First-principles data

According to r2SCAN, Na4ScO2F3 (C2/m) has a magnetic moment of 0.00 μB/atom. At the r2SCAN level, rubidium bromate (No. 160) shows a magnetic moment of 0.00 μB/atom. According to r2SCAN, NaZn4SbAs2 (No. 166) has a magnetic moment of 0.00 μB/atom. According to r2SCAN, Ce3AlCl3 (No. 221) has a magnetic moment of 0.16 μB/atom.